Calculated properties

hydroxylated anatase TiO2(001) with 4.7 terminal OH/nm², reaction O-Ti(OiPr)3* → O-TiH(OiPr)2* + Me2C=O (β-hydride elimination; following O-H* + Ti(OiPr)4 → O-Ti(OiPr)3* + iPrOH; the grafted Ti is bonded to one O and one OH of the surface), surface supercell of 1.28 nm² by RPBE//r2SCAN+rVV10 (remark: not checked against measurements; the path ends above the lowest product, and the step's own rise may be far lower; the saddle may be that of another motion) -> overall activation energy, largest rise from any state to a later one, with desorption included 2.41 eV
amorphous Si2N2O with 1.7 × 10¹⁴ NH2/cm², 3.4 × 10¹⁴ OH/cm² and 3.4 × 10¹⁴ NH/cm², etch step (*N)(*O)2SiF + HF(g) + H2O(g) → (*N)(*O)SiF2 + *OH + H2O(g) (HF breaking the Si-O back bond, with H2O as the proton's relay), at the Si initially bonded to F (1.59 Å), O (1.62 Å), O (1.62 Å) and N (1.70 Å), breaking its 1.62 Å bond, 1.18 nm² cell by RPBE//r2SCAN+rVV10 (remark: not checked against measurements; one patch of a glass that a learned potential made; one site of one small amorphous model; the surface is metastable, as it has a lower form) -> total binding energy of the two coadsorbed reactants relative to the free molecules and surface (negative if bound) -0.78 eV, energy of reaction for the most favourable site examined, with reactants and products at infinite separation -0.04 eV
gas-phase dissociative electron attachment e⁻ + LaPhCl2 → LaPhCl⁻ (rearranged) + Cl by ωB97M-V//ωB97X-D3(BJ) (remark: not checked against measurements) -> thermochemical threshold at 0 K 4.45 eV
HCOOH* → HCO* + OH* on C2H5/Ru(0001) (C2H5 precoverage = 4.9 nm⁻²), A = 1.02 nm² by RPBE//rev-vdW-DF2 (remark: the layer has a lower arrangement that the search missed; the search may have missed a lower arrangement of the layer; the reactant is unbound in this method, so this means little) -> barrier height from the adsorbed reactant to the transition state 0.71 eV
extra carbon atom in an interstitial position near the Al2O3/SiC(0001) boundary (4H polytype), depth 0.5 Å in the amorphous Al2O3 from interface 2 with the C-face (000-1) 4H-SiC, bonds to 1 C and 3 Si when charged +2, to 2 Al, 1 C and 1 Si when charged -4 by HSE06 hybrid DFT (remark: one site in one model; its depth differs with its charge) -> net spin magnetic moment in charge state +2 0.00 μ_B, shortest bond length of the C atom, to C, charge state +2 1.270 Å, IAO-based partial atomic charge on C at total charge +2 -0.64 e
Al3Sc (space group Pm-3m), Cu replacing Al at the coherent twin interface with (111) twin plane, twinned by reflection by r2SCAN (VASP) -> relaxation volume at a bulk-like site far from the fault plane -3.8 Å^3
amorphous Al2O3 with 7.2 OH per nm², C atom (bonded to H, 2 C and Hf; one of 8 alike) of intact adsorbed Hf(MeCp)2Me(OMe), coverage 0.45 per nm² by r2SCAN+rVV10 (remark: one small patch, and a learned potential made the glass; the surface is metastable, as it has a lower form; a bond of the surface opens) -> r(C-H) 1.08 Å, minimum bond distance r_min(C–C) 1.41 Å, max. C-C bond distance 1.42 Å, r(C-Hf) 2.53 Å, height z (z = 0 at the top heavy atom of the adsorbate-free surface) 2.8 Å
thermal MoO2Cl2–SiHCl3–H2 ABC ALD cycle for MoSi2 on the Mo/Si-terminated (110) face of tetragonal MoSi2, doses: 10 Pa for 2 s then 100 Pa for 10 s then 100 Pa for 10 s, with 5 s purges by a mean-field microkinetic model on optB88-vdW//rev-vdW-DF2 (worse than guessing on published processes) (remark: this model missed its lab check; some by-products' volatility is assumed; no growth of MoSi2, with solid SiO2 favoured; that may be false, as this functional puts deposition too far uphill) -> net areal density of Mo atoms added per cycle at 100 °C 0.00 atoms/nm², net areal density of Si atoms added per cycle at 100 °C 0.00 atoms/nm², net areal density of Mo atoms added per cycle at 200 °C 0.11 atoms/nm², net areal density of Si atoms added per cycle at 200 °C 0.21 atoms/nm²
IrCl(CO)3 adsorbed on Si-terminated IrSi(011) (axes b < a < c) precovered with 7.6 Cl per nm², 1.57 nm² cell by rev-vdW-DF2 (remark: this method missed its lab check on clean surfaces; a bond is so stretched that an adsorbate may be little more than its pieces; the layer rearranges into a higher form than its reference, and a lower one may exist; an adsorbed state may be short-lived; it may split as it lands) -> adsorption energy E_ads (negative = bound) -0.71 eV, coverage-induced change in adsorption energy from the clean surface (positive if weaker) 2.25 eV
aqueous conversion of [Fe(C3H4N2)2(OH)(H2O)3]²⁺ (octahedral, sextet, ligand bound by 2 ring N, protonated at ring N ×2) to [Fe(C3H4N2)2(OH)(H2O)2]²⁺ (trigonal bipyramidal, sextet, ligand bound by 2 ring N, protonated at ring N ×2), balanced by liquid water; ligand, in any protonation state: imidazole by LC-ωPBE-D3(BJ)/SMD//B3LYP-D4 with no outer waters (remark: not checked against measurements) -> standard Gibbs free energy change at 25 °C 9.8 kJ mol⁻¹
amorphous SiO2 sandwiched between W(110) electrodes with 1.8 additional O atoms/nm², W atom (bonded to 1 O at 2.16 Å, 1 Si at 2.61 Å and 8 W at 2.65 to 3.25 Å; 2.0 Å from the defect's centre; in the electrode's outer plane) at an O vacancy (1.7 Å into the amorphous SiO2 from the electrode's outer plane) in a stack by PBEsol ΔSCF on r2SCAN geometries (remark: atoms' shifts narrowly missed their lab check; one small model of the interface; the stack has a lower, rebuilt form) -> W 4f7/2 BE (vs. EF, calibrated to one measured line) 31.06 eV, W 4f XPS chemical shift from the mean line of the electrode interior in the defect-free stack -0.10 eV, initial-state component of the W 4f binding-energy shift, referenced to the average peak position inside the electrode in the defect-free structure -0.05 eV, final-state contribution to the W 4f core-level shift relative to the mean line inside the electrode without the defect -0.05 eV
Si–Ge bond cleavage in SiH2(GeH3)-GeH3 (a cluster model of SiGe) by HF in aqueous solution, explicit solvation by 6 further H2O, 1 mol dm⁻³ etchant, by an associative mechanism by r2SCAN-D4/SMD//B3LYP-D4 (remark: this method missed its lab check; rough, as its top isn't a saddle; ωB97M-V's barriers for Ge and SiGe are far above those from measured etch rates) -> Gibbs energy of activation at 25 °C taken as the largest increase from the reactants or any preceding minimum 90.8 kJ mol⁻¹, log10 of the Eyring rate constant per bond (s⁻¹) at 25 °C and 1 M etchant -3.1